{"formula": "CaAl₂Si₂", "sg": "P-3m1", "case": "(11-20) surface plane, d_slab = 6.2 Å", "xc": "DFT (PBEsol)", "γ_surf [J/m^2]": 1.06}